Calculations on AgHg2AsO4 (Pbam) with r2SCAN yield a NN As–O separation of 1.69 Å, a NN Hg–O separation of 2.27 Å and a NN Ag–O separation of 2.30 Å.
Calculations on Y2Au3Sn2 (R-3m) with r2SCAN yield a NN Au–Sn separation of 2.78 Å and a NN Y–Au separation of 2.93 Å.
With r2SCAN+rVV10, we obtain for SrNiSb (P63/mmc) a NN Ni–Sb separation of 2.50 Å and a NN Sr–Ni separation of 3.40 Å.
Calculations on Mn2Al3 (I4/mmm) with r2SCAN yield a NN Mn–Al separation of 2.63 Å.